First-principles data

- InGaZnO₄ with an amorphous structure, H atom (neighbours Ga at 1.61 Å (which has 3 O), Zn at 2.02 Å (2 O); nearest O at 2.74 and 2.76 Å) at an O vacancy holding one H (charge -1; as H on metal; the missing O was bonded to 1 Ga and 2 Zn; nearest metals Ga at 1.7 Å, Zn at 1.9 Å, Zn at 2.1 Å, Ga at 3.2 Å and Ga at 3.6 Å): LAK on r2SCAN geometries (remark: such values missed their lab check, which had only other elements; a learned potential made the glass; it may ionize in a larger cell; metals trap two of the electrons, and in HSE06 such forms are almost never as stable as charge +1) ²H quadrupole coupling constant C_Q 0.064 MHz, asymmetry parameter of the nuclear quadrupole interaction 0.15